{"compound": "perovskite BaO3Sn", "method": "DFT (PBE)", "lattice parameter a [Å]": 4.189, "lab value": "a = 4.108 Å (cubic perovskite)"}
{"compound": "ordered Sr3.5Ca0.5InBi", "space_group": "Fmm2, no. 42", "method": "PET-OMat-S (machine-learned potential)", "polycrystalline shear modulus in the Voigt-Reuss-Hill approximation [GPa]": 10.65, "E_VRH [GPa]": 27.49, "highest Γ-point phonon frequency of the simulation cell [cm⁻¹]": 162.5, "formation energy referenced to the P4mm phases of Ca4InBi and Sr4InBi [meV/atom]": -10.88, "Poisson's ratio from the Hill-averaged bulk and shear moduli": 0.290, "longitudinal sound speed in the polycrystalline material [km/s]": 2.844}
{"compound": "ordered Ga0.2Al0.8As0.8P0.2", "space_group": "I-4, no. 82", "method": "SevenNet-l3i5+D3(BJ) (machine-learned potential)", "V/N [Å3/atom]": 22.2}
{"compound": "Mg5ZnO6", "space_group": "C2/m", "method": "DFT (PBE)", "lattice parameter a [Å]": 13.13, "b-axis lattice constant [Å]": 3.017, "c-axis lattice parameter [Å]": 6.028, "ρ_calc [g/cm3]": 4.043, "average distance from each atom to its closest neighbor [Å]": 2.121, "lattice parameter β (conventional cell) [°]": 103.3}
{"compound": "HfNbAlC", "space_group": "P-3m1", "system": "(11-20) surface, 8.0 Å film", "method": "DFT (PBE)", "surface energy σ [J/m²]": 2.40}
{"compound": "HfS8SnZr2", "space_group": "Cm, no. 8", "system": "atomically thin sheet, 2 layers", "method": "PBE+D3(BJ)", "conduction band minimum below the vacuum level [eV]": 5.62}
{"compound": "ordered InP0.8As0.2(100)", "space_group": "Imm2, no. 44", "system": "4.2 Å film", "method": "DFT (PBE)", "average distance from each atom to its closest neighbor [Å]": 2.523, "slab thickness between the outermost nuclei [Å]": 3.020, "separation of the closest pair of atoms [Å]": 2.507}
{"compound": "In3AlP4", "space_group": "Amm2", "method": "PET-OMAD-S (machine-learned potential)", "V/N [Å3/atom]": 24.1}
{"compound": "GaSe", "system": "arsenic incorporated on the selenium sublattice in a sheet, 1 in 18", "method": "r2SCAN meta-GGA", "net magnetic moment of the simulation cell (spin only) [μ_B]": 1, "largest on-site spin moment [μ_B]": 0.190}
{"compound": "Cr3Ir", "space_group": "Pm-3n, no. 223", "system": "gold incorporated on the iridium sublattice, 12.5% Au", "method": "DFT (PBE)", "remark": "doubtful", "lattice parameter a [Å]": 4.655, "average distance from the impurity site to the 12 nearest atoms [Å]": 2.655, "relative variation of the volume per atom [%]": 0.695}
{"compound": "ordered CdS0.125Se0.125Te0.75", "space_group": "Pmm2, no. 25", "method": "Stillinger-Weber (force field)", "polycrystalline shear modulus in the Voigt-Reuss-Hill approximation [GPa]": 22.34, "E_VRH [GPa]": 57.55, "Poisson's ratio from the Hill-averaged bulk and shear moduli": 0.288, "longitudinal sound speed in the polycrystalline material [km/s]": 3.605, "transverse wave speed c_T in a polycrystalline solid [km/s]": 1.966, "Debye temperature (elastic) [K]": 205.8}
{"compound": "AlGaInSb3(100)", "space_group": "Imm2, no. 44", "system": "8.9 Å film", "method": "AM05", "remark": "doubtful: it includes the strain energy of another functional's geometry", "surface energy σ [J/m²]": 0.49}